DFT results

| Formula | Symmetry | Theory | α_dir(589 nm) [per μm] |
|---|---|---|---|
| Ag5Rh2F12 | C2/m, #12 | r²SCAN shifted to the HSE06 gap | 16 |